* Sc3FeAl3Ge2 (#189): DFT (r2SCAN) ρλ figure of merit along the worst transport axis 191 ×10⁻¹⁶ Ω m²